Computed values

tetragonal NbS5Ta [I4mm] by PBEsol => electronic DOS in a window of about ±0.2 eV centered on the Fermi energy 0.439 states/eV per atom
L12 LaPd3 by LDA+SOC (remark: doubtful) => electronic DOS in a window of about ±0.2 eV centered on the Fermi energy 0.241 states/eV per atom